According to DFT (PBEsol), Pt3Al [Pm-3m] (+0.8% biaxial strain in the (110) plane) has a calculated electronic band gap of 0.0 eV.